compound	symmetry	case	theory	remark	lattice thermal conductivity at 300 K for a defect concentration of 1 × 10¹⁷ cm⁻³ [W/(m K)]	κ_L at 300 K with 1 × 10¹⁸ defects/cm³ [W/(m K)]	300 K lattice thermal conductivity at a defect density of 1E19 cm-3 [W/(m K)]	lattice contribution to the thermal conductivity at 300 K with 1 × 10²⁰ defects per cm³ [W/(m K)]
4H-SiC	P63mc	Y on C's site, 4H polytype, quasi-cubic (k) C site, charge +3, Y relaxed off the site, like an interstitial beside a vacancy, no free-carrier scattering, averaged over directions	HSE06 (partly with r2SCAN force constants) + T-matrix and Boltzmann transport	the same calculation in r2SCAN missed its lab check on dopants that give free carriers; the defect's scattering is probably a little low; from a small supercell, whose images affect the defect strongly	465	425	291	131